First-principles data

Compound & Space group & Case & Theory & Result \\
\hline
double perovskite La$_2$ZnPtO$_6$ & - & (010) surface, 8.6-Å-thick slab & HSE06 & EA 4.38 eV \\
MoIr$_5$ & C2/m & (010) surface, 3.8-Å-thick slab & HSE06 & theoretical VBM–CBM gap 0.00 eV \\